DFT results

Within DFT (r2SCAN), K4Hf5O12 (#164) is found to have a gap slope with pressure of -7.7 meV/GPa, a theoretical gap slope with log volume of 1.13 eV, a theoretical least direct gap slope with log volume of 1.13 eV and a hydrostatic bulk modulus of 147 GPa.
Within DFT (r2SCAN), Cu2MnSnSe2S2 (#5) is found to have a gap slope with pressure of 30.1 meV/GPa, a theoretical gap slope with log volume of -1.99 eV, a theoretical least direct gap slope with log volume of -1.99 eV, a log moment slope with log volume of 0.10 and a hydrostatic bulk modulus of 66.1 GPa.
SrSn4Te5 (#71) was studied in r2SCAN+rVV10, where its gap slope with pressure equals -64.1 meV/GPa, its theoretical gap slope with log volume equals 2.84 eV, its theoretical least direct gap slope with log volume equals 2.93 eV and its hydrostatic bulk modulus equals 44.3 GPa.
skutterudite Sn3Ir2Se3 (R-3) was studied in DFT (r2SCAN), where its gap slope with pressure equals 22.1 meV/GPa, its theoretical gap slope with log volume equals -2.30 eV, its theoretical least direct gap slope with log volume equals -2.30 eV and its hydrostatic bulk modulus equals 104 GPa.
Within DFT (r2SCAN), Ca2AgO2(AsO4) (#36) is found to have a gap slope with pressure of -10.8 meV/GPa, a theoretical gap slope with log volume of 0.43 eV, a theoretical least direct gap slope with log volume of -0.46 eV and a hydrostatic bulk modulus of 39.6 GPa.
Cu2TiF8 (#12) was studied in r2SCAN+rVV10, where its gap slope with pressure equals -51.6 meV/GPa, its theoretical gap slope with log volume equals 2.08 eV, its theoretical least direct gap slope with log volume equals 2.20 eV, its log moment slope with log volume equals 0.11 and its hydrostatic bulk modulus equals 40.3 GPa.
Within r2SCAN+rVV10, Ta3SeI7 (#186) is found to have a gap slope with pressure of -2.7 meV/GPa, a theoretical gap slope with log volume of 0.07 eV, a theoretical least direct gap slope with log volume of -0.03 eV and a hydrostatic bulk modulus of 27.3 GPa.
InVF6 (#225) was studied in r2SCAN+U, where its gap slope with pressure equals -7.7 meV/GPa, its theoretical gap slope with log volume equals 0.82 eV, its theoretical least direct gap slope with log volume equals 0.52 eV, its log moment slope with log volume equals 0.04 and its hydrostatic bulk modulus equals 105 GPa.
MgZnMoO4 (Imma) was studied in r2SCAN+U, where its gap slope with pressure equals -3.7 meV/GPa, its theoretical gap slope with log volume equals 0.60 eV, its theoretical least direct gap slope with log volume equals 0.13 eV, its log moment slope with log volume equals 0.47 and its hydrostatic bulk modulus equals 161 GPa.
Within DFT (r2SCAN), K3NaRu2O8 (#15) is found to have a gap slope with pressure of -35.0 meV/GPa, a theoretical gap slope with log volume of 1.02 eV, a theoretical least direct gap slope with log volume of 0.86 eV, a log moment slope with log volume of 0.06 and a hydrostatic bulk modulus of 29.2 GPa.
Within DFT (r2SCAN), Bi8Ti4O21 (#5) is found to have a gap slope with pressure of 27.3 meV/GPa, a theoretical gap slope with log volume of -2.06 eV, a theoretical least direct gap slope with log volume of -0.70 eV and a hydrostatic bulk modulus of 75.5 GPa.
Within r2SCAN+U+rVV10, Ni(BF4)2 (C2/c) is found to have a gap slope with pressure of -7.5 meV/GPa, a theoretical gap slope with log volume of 0.08 eV, a theoretical least direct gap slope with log volume of 0.07 eV, a log moment slope with log volume of 0.00 and a hydrostatic bulk modulus of 11.2 GPa.